DFT results

GeSc2 (P-3m1, no. 164); RPA@r²SCAN; heat of formation -0.3 eV atom⁻¹
ordered Ba0.5Ca0.5SeO3 (R-3, no. 148); DFT (PBEsol); heat of formation -1.9 eV atom⁻¹
CS2SeY4 (P2/m, no. 10); PET-MAD-S 1.6 (machine-learned potential); heat of formation -1.9 eV atom⁻¹
I3K2Na (P-3m1, no. 164); vdW-DF; heat of formation -1.9 eV atom⁻¹
AsBiCa2K2 (P4mm, no. 99); DFT (LDA); heat of formation -0.8 eV atom⁻¹
BeHg3S4 (I-42m); hybrid DFT (HSE06); heat of formation -0.5 eV atom⁻¹
Ag2MnPbTe4 (I-42m, no. 121); PET-OMat-S (machine-learned potential); heat of formation -0.1 eV atom⁻¹
ZrMoGe4 (Cmmm); OFR2; heat of formation -0.2 eV atom⁻¹
Br6NaRb2Tl (R-3, no. 148); SevenNet-0 (machine-learned potential); heat of formation -1.3 eV atom⁻¹
ZrCu4Ga (F-43m); hybrid DFT (HSE06); heat of formation -0.1 eV atom⁻¹
Lu10PN (P2/m); hybrid DFT (HSE06); heat of formation -0.5 eV atom⁻¹
La2MgSr (Pmm2, no. 25); DFT (r2SCAN); heat of formation 0.0 eV atom⁻¹
In3Ti (I4/mmm, no. 139); optB86b-vdW; heat of formation -0.1 eV atom⁻¹
ordered Ta0.25Nb0.75As0.25P0.75 (Pmm2, no. 25); LAK (remark: doubtful: it includes the strain energy of another functional's geometry); heat of formation -0.9 eV atom⁻¹
ordered Mg0.2Zn0.8S (R-3m, no. 166); SevenNet-0 (machine-learned potential); heat of formation -0.7 eV atom⁻¹
PSeTa (Immm, no. 71); SevenNet-0 (machine-learned potential); heat of formation -0.7 eV atom⁻¹
AgAu6Li (Cmmm, no. 65); optB88-vdW (remark: doubtful: it includes the strain energy of another functional's geometry); heat of formation -0.2 eV atom⁻¹
GaPd5Zr (P4/mmm, no. 123); SCAN+rVV10; heat of formation -0.8 eV atom⁻¹
AsKO5Zr (C2/c, no. 15); DFT (PBEsol); heat of formation -2.3 eV atom⁻¹
TiZr2 (P6/mmm, no. 191); DFT (PBEsol); heat of formation 0.0 eV atom⁻¹
InGa2N2As (P3m1); DFT (r2SCAN); heat of formation -0.2 eV atom⁻¹
LaIr2In2 (I4/mmm); DFT (r2SCAN); heat of formation -0.4 eV atom⁻¹
Bi2S3Sb2 (R-3m, no. 166); HSE06+D3(BJ); heat of formation -0.3 eV atom⁻¹
NNaSr (Cmcm, no. 63); PET-MAD-S 1.6 (machine-learned potential); heat of formation 0.0 eV atom⁻¹
HgSe3Zn2 (Imm2, no. 44); DFT (PBEsol); heat of formation -0.5 eV atom⁻¹
ordered In0.2Al0.8Sb (I-4, no. 82); DFT (r2SCAN); heat of formation -0.3 eV atom⁻¹
In5Ga2Sb7 (I-4m2); DFT (r2SCAN); heat of formation -0.2 eV atom⁻¹
In6NP3Sb2 (P3m1, no. 156); r²SCAN+rVV10 (remark: doubtful: it includes the strain energy of another functional's geometry); heat of formation -0.1 eV atom⁻¹
Ca2CoPtN (P4/mmm); hybrid DFT (HSE06); heat of formation -0.5 eV atom⁻¹
Al8YZr3 (P3m1, no. 156); r²SCAN+D3(BJ); heat of formation -0.6 eV atom⁻¹
hR24-tungsten triboride; DFT (PBEsol); heat of formation -0.3 eV atom⁻¹
CoRuSc4 (I422, no. 97); optB88-vdW; heat of formation -0.4 eV atom⁻¹